Simulation summary

According to GGA-PBEsol, RuCoNiAl₆ (P-3m1) has an electronic DOS in a window of about ±0.4 eV centered on the Fermi energy of 0.512 states/eV per atom.
According to WC, ScVNb2O8 (C222) has an electronic DOS in a window of about ±0.4 eV centered on the Fermi energy of 0.369 states/eV per atom, a DOS spin polarization near E_F of 87.28 % and a maximum spin magnetic moment on a single atom of 1.595 μB.
According to GGA-PBEsol, YInSnMoS₈ (I-4m2) (remark: doubtful) has an electronic DOS in a window of about ±0.4 eV centered on the Fermi energy of 0.197 states/eV per atom.
According to GFN1-xTB (tight binding), InB₅P₆ (Amm2) has an electronic DOS in a window of about ±0.4 eV centered on the Fermi energy of 0.122 states/eV per atom.
At the r2SCAN meta-GGA level, tetragonal Mn₂Sb (uniaxial [001] strain of +1.5%) shows an electronic DOS in a window of about ±0.4 eV centered on the Fermi energy of 0.596 states/eV per atom and a maximum spin magnetic moment on a single atom of 3.814 μB. When unstrained Mn2Sb (Cu2Sb type, P4/nmm) is measured, the ordered moment is 2.13 μB (for Mn, Mn I site).
At the r2SCAN meta-GGA level, Zr₆CN₅ (P2/m) (uniaxial [100] strain of +1.2%) shows an electronic DOS in a window of about ±0.4 eV centered on the Fermi energy of 0.297 states/eV per atom, a strain energy per atom of 1.996 meV/atom and a σ (uniaxial, tension positive) of 4.531 GPa.
According to AM05, W₂C (Pbcn) has an electronic DOS in a window of about ±0.4 eV centered on the Fermi energy of 0.471 states/eV per atom.
At the GGA-PBEsol level, NiAu (P4/mmm) (ferromagnetic (001) planes stacked antiferromagnetically) (remark: doubtful) shows an electronic DOS in a window of about ±0.4 eV centered on the Fermi energy of 1.126 states/eV per atom and a DOS spin polarization near E_F of -25.71 %.
According to PBE+D3(BJ), Ga₃B₃N₅As (P3m1) (-1.6% equibiaxial strain in (0001)) (remark: doubtful) has an electronic DOS in a window of about ±0.4 eV centered on the Fermi energy of 0.115 states/eV per atom.
At the GGA-PBEsol level, TaSi2C3 (P3m1) (-1.6% biaxial strain in the (0001) plane) shows an electronic DOS in a window of about ±0.4 eV centered on the Fermi energy of 0.222 states/eV per atom, a strain energy per atom of 8.763 meV/atom and an average in-plane stress (tensile positive) of -7.678 GPa.
At the r2SCAN meta-GGA level, CoPtSi4 (R-3m) shows an electronic DOS in a window of about ±0.4 eV centered on the Fermi energy of 0.198 states/eV per atom.
At the GGA-PBEsol level, NaSb3O9 (P6/mmm) (+2% biaxial strain in the (0001) plane) (remark: doubtful) shows an electronic DOS in a window of about ±0.4 eV centered on the Fermi energy of 0.529 states/eV per atom.
At the GGA-PBEsol level, Nb4VCr2N7 (C2/m) (remark: doubtful) shows an electronic DOS in a window of about ±0.4 eV centered on the Fermi energy of 0.508 states/eV per atom, a DOS spin polarization near E_F of -3.15 % and a maximum spin magnetic moment on a single atom of 1.773 μB.
At the GGA-PBEsol level, PdNiSi₂ (P2₁/m) (+0.75% equibiaxial strain in (001)) shows an electronic DOS in a window of about ±0.4 eV centered on the Fermi energy of 0.286 states/eV per atom, a strain energy per atom of 1.466 meV/atom and an average in-plane stress (tensile positive) of 2.413 GPa.
According to DFT-LDA, Pt₄S₃Se₂Te₃ (P3m1) has an electronic DOS in a window of about ±0.4 eV centered on the Fermi energy of 0.556 states/eV per atom.
According to GGA-PBEsol, NbWRu₂O₈ (P2/m) (+1.6% equibiaxial strain in (100)) has an electronic DOS in a window of about ±0.4 eV centered on the Fermi energy of 0.615 states/eV per atom.